[LDA] SrVF6 (space group Fm-3m) (remark: doubtful: it includes the strain energy of another functional's geometry): formation energy = -3.5 eV per atom
[r2SCAN] LiPt4Ni2Pd2 (space group Imm2): magnetic moment = 0.3 μB per atom
[vdW-DF2] Co2Ni2Cu3 (space group Imm2): magnetic moment = 0.6 μB per atom
[LDA] C3H3IN2O3 (space group P21/m) (remark: doubtful): electron effective mass = 4.66 electron masses
[TM] Ta5VPt2 (space group P-4m2), alternating spin-up and spin-down (110) planes: density of states within about 0.4 eV of the Fermi level = 1.015 states/eV per atom, largest spin moment on one atom = 0.442 μB
[SG4] Ca2PtNi3 (space group R-3m): volume = 16 Å³ per atom
[PBEsol] In2Zn5 (space group R-3m): density = 7.194 g/cm³, mean distance to the nearest neighbour = 2.626 Å, lattice constant a = 4.185 Å, lattice constant c = 25.41 Å, mean distance from the Zn site to its first shell of neighbours = 2.728 Å
[r2SCAN] Mg2In3 (space group R-3m), -4.5% biaxial strain parallel to (11-20), zero out-of-plane strain: mean distance to the nearest neighbour = 2.930 Å, shortest distance from In to its first shell of neighbours = 2.923 Å, longest distance from In to its first shell of neighbours = 3.397 Å
[HSE06] Na2HF (space group P4/mmm): density = 2.100 g/cm³, mean distance to the nearest neighbour = 2.351 Å, lattice constant a = 3.331 Å, lattice constant c = 4.702 Å, mean distance from the F site to its 6 nearest neighbours = 2.354 Å
[TM] Ca2SiSe4 (space group P21/m): electron effective mass = 0.60 electron masses
[r2SCAN] La4AsTe3 (space group Cmmm): formation energy = -1.9 eV per atom
[r²SCAN+rVV10+SOC] KRb3Li4Te4 (space group P-1) (remark: doubtful: it includes the strain energy of another functional's geometry): formation energy = -1.2 eV per atom